First-principles data

Calculations on LiSrMgSn2 [I-4m2] with DFT (r2SCAN) yield a permittivity at 633 nm (ε1) of 4.4 and a permittivity at 633 nm (ε2) of 20.